DFT results

With r2SCAN, we obtain for hexagonal cobalt nickel indium antimonide (Co2Ni2InSb) (space group P-6m2) (remark: not the ground state) a density of states within about 0.2 eV of the Fermi level of 0.466 states/eV per atom, a spin polarisation near the Fermi level of -39.43 % and a largest spin moment on one atom of 1.644 μB.

Calculations on a 2D sheet of trigonal manganese disulfide (space group P-3m1) (1 monolayer) with LDA yield a density of states within about 0.2 eV of the Fermi level of 0.510 states/eV per atom, a spin polarisation near the Fermi level of -24.33 %, a largest spin moment on one atom of 2.327 μB, a magnetocrystalline anisotropy (positive for an easy axis) of -0.081 meV/atom, a magnetocrystalline anisotropy per area of the film (positive for an easy axis) of -0.458 mJ/m² and an orbital moment of the most magnetic element of -0.005 μB.

With r²SCAN+SOC, we obtain for the (100) surface of monoclinic intermetallic Pt3Pd7 (space group C2/m) (slab thickness = 13.7 Å) a density of states within about 0.2 eV of the Fermi level of 1.664 states/eV per atom.

Calculations on hexagonal intermetallic RhAl3 (space group P6_3/mmc) with r²SCAN+D3(BJ) yield a density of states within about 0.2 eV of the Fermi level of 0.168 states/eV per atom.

Calculations on tetragonal intermetallic AgSn (space group I4/m) with mTASK yield a density of states within about 0.2 eV of the Fermi level of 0.328 states/eV per atom.

With r2SCAN, we obtain for the (10-10) surface of hexagonal intermetallic YSc2Al6 (space group P6/mmm) (slab thickness = 13.4 Å) a density of states within about 0.2 eV of the Fermi level of 0.506 states/eV per atom.

With HSE12s, we obtain for the (110) surface of monoclinic intermetallic MgAg8Sn2 (space group C2/m) (slab thickness = 11.8 Å) a density of states within about 0.2 eV of the Fermi level of 0.297 states/eV per atom.

Calculations on the (001) surface of tetragonal barium vanadium sulfide (Ba2VS4) (space group I4/mmm) (slab thickness = 15.6 Å) with PBEsol yield a density of states within about 0.2 eV of the Fermi level of 0.430 states/eV per atom, a spin polarisation near the Fermi level of 78.48 % and a largest spin moment on one atom of 0.610 μB.